Simulation summary

r²SCAN predicts that a Ga atom (bonded to 4 O at 1.81 to 1.87 Å) (the lower in coupling of 2 such) in amorphous indium gallium zinc oxide with an atomic ratio of In:Ga:Zn = 2:2:1 (non-defective cell, melt-quench realization 3) (remark: such values missed their lab check; a learned potential made the glass) has a ⁷¹Ga NMR quadrupolar coupling parameter C_Q of -15.8 MHz and a quadrupole asymmetry parameter η of 0.83.
PBEsol (partly with r2SCAN force constants) + T-matrix and Boltzmann transport gives Ge on the P site (Ge_P) in zinc-blende aluminum phosphide (q = -1, n_def = 1 × 10²⁰ cm⁻³, no scattering by free carriers) (remark: the same calculation in r2SCAN missed its lab check on dopants that give free carriers; the defect's scattering is probably a little low) a κph at room temperature for a 20 nm phonon-boundary scattering length of 9.66 W/(m K), a κph at room temperature for a 100 nm phonon-boundary scattering length of 19.0 W/(m K) and a κph at room temperature for a 1000 nm phonon-boundary scattering length of 32.3 W/(m K).
PBE0-D3(BJ)//ωB97X-D3(BJ) predicts that dissociative ionization of gaseous Ni(PF₃) by electron impact yielding Ni⁺ + PF₃ + 2 e⁻ (remark: not checked against measurements) has a 0 K thermochemical threshold energy of 8.92 eV.
ωB97X-D3(BJ) gives gaseous RuH(SiH3)(cod)(CO)2 (cod: 1,5-cyclooctadiene) a total dipole moment of 3.81 D.
r2SCAN+rVV10//rev-vdW-DF2 gives the loss of one Br atom from adsorbed MoOBr₂ to the Mo(110) surface, leaving MoOBr* and Br* (remark: this method puts whole depositions too far uphill) a ΔrE for separately adsorbed species of -0.72 eV.
HSE06 predicts that V_O in a-InGaZnO₄ (cooling rate 3 K/ps) (sample #1 (168 atoms), Fermi level at the CBM, relative to ½O₂) (remark: a learned potential made the glass; not checked against measurements; the highest saddle's energy is only estimated) has a formation plus migration energy for long-range diffusion, from the lowest-energy site, charge state +2 of 3.69 eV.
scalar-relativistic MP2 gives a single gas-phase pair of neutral Ru and Re atoms (lowest-lying state found, measured from the free-atom dissociation limit) (remark: not checked against measurements) an interaction energy at a separation of 0.35 Å of 10947.6 eV and an interaction energy at a separation of 0.4 Å of 7494.5 eV.
transition-state theory on r2SCAN-D4//PBE0-D3(BJ) gives the gas-phase reaction SiH3(SMe) → SiH2 + MeSH (remark: not checked against measurements; the saddle lies below the separated products) a log10 of the high-pressure-limit unimolecular rate constant k∞ in s⁻¹ at 200 °C of -15.2, a log10 of the high-pressure-limit unimolecular rate constant k∞ in s⁻¹ at 300 °C of -9.4 and a log10 of the high-pressure-limit unimolecular rate constant k∞ in s⁻¹ at 400 °C of -5.4.
r2SCAN+rVV10 gives Gd-doped m-HfO₂ (P21/c), 6.25 cat% Gd, with 1.56% compensating O vacancies (+1% biaxial strain relative to the polar phase's (111) plane, lowest-energy orientation for this phase, one Hf₃₀Gd₂O₆₃ SQS cell) (remark: not checked against measurements; the monoclinic phase is strongly distorted) an average clamped static dielectric constant of 29.8, a clamped static ε⊥, with the long axis at approx. 55° and the twofold axis at approx. 55° to the film normal and the normal within its acute angle of 24.7, a ⟨ε∞⟩ of 4.51, a lowest principal clamped static permittivity ε^S of 16.7, an intermediate principal static dielectric constant (strain-clamped) of 24.4 and a largest principal static εr at constant strain of 48.1.
transition-state theory on r2SCAN+rVV10 gives the reaction RuCpEt(CO)2 → Ru(C5H5)Et(CO)* + CO (RuCpEt(CO)2 = dicarbonyl(cyclopentadienyl)(ethyl)ruthenium) on Cu₂O(100) surface bearing 5.6 bridging OH groups per nm², representing the native oxide of copper (1.43 nm² surface unit cell, gas-phase pressure of 10 Pa) (remark: this method missed its lab check on sticking probabilities; a lower path may exist; with estimated vibrations) a log10 of the first-order pre-exponential factor for reaction of the adsorbed species in s⁻¹ at 250 °C of 12.0 and a log10 k_fwd (k_fwd in s⁻¹, adsorbed reactant) at 250 °C of -4.5.
DD-RSH-CAM gives the As interstitial (Asᵢ) in cubic boron phosphide (remark: a lower state may be missing; not converged with the cell's size; this method missed its lab check on levels) a luminescence band width at room temperature for capture of a hole by the defect with charge -1 of 0.28 eV.
RPBE on rescaled r2SCAN geometries predicts that H trapped at a vacancy of Ti in titanium disilicide (Cmcm) (H coordinated by 2 Si and 2 Ti) (remark: not checked against measurements) has an Eb of interstitial H to the vacancy (no ZPE, Eb > 0 for attraction) of 0.32 eV and a H–vacancy binding energy (relative to interstitial H, positive for attraction, with r2SCAN ZPE correction) of 0.35 eV.
HSE06-D3(BJ)//r2SCAN+rVV10 predicts that the reaction O-H* + Ru(tmm)(CO)3 → O-Ru(CO)3(tmm·H)* (Ru(tmm)(CO)3 = tricarbonyl(trimethylenemethane)ruthenium) at a full inhibitor layer of trimethoxy(propyl)silane (bound by Si(nPr)(OMe)3 + H* → SiC5H13O2* + CH4O; 2.0 per nm²), less one molecule per cell, on amorphous WO3 with 4.1 OH per nm² (a model of tungsten's native oxide) (1.46 nm² cell) (remark: not checked against measurements; an unconfirmed saddle; one patch of a glass that a learned potential made) has a transition-state energy relative to the separated reactants of -0.01 eV, a ΔE‡ (from the adsorbed state) of 0.86 eV and a ΔETS, inhibited minus uninhibited surface, each at its best site of -0.20 eV.
r2SCAN on r2SCAN+rVV10 geometries predicts that a C atom (bonded to 2 H and 2 C) of intact adsorbed CpH on adsorbate-free Cu(111) (at a coverage of 1.14/nm²) has a Q_Bader of C (ground state) of 0.03 e, a final-state partial charge on C from Bader analysis, including the charge of the core hole of -1.10 e and a ΔN_Bader of the adsorbate (core-hole state minus ground state, overestimates charge transfer) of 0.70.
ωB97M-V//ωB97X-D3(BJ) gives the gas-phase dissociative electron attachment e⁻ + AsI2 → AsI + I⁻ (remark: not checked against measurements) a 0 K thermochemical threshold energy of -1.05 eV.
r2SCAN-D4//ωB97X-D3(BJ) predicts that the gas-phase negative-ion formation process HfH + e⁻ → H⁻ + Hf (remark: not checked against measurements; an atom's spin-orbit lowering may be too small) has a 0 K thermochemical threshold energy of 2.13 eV.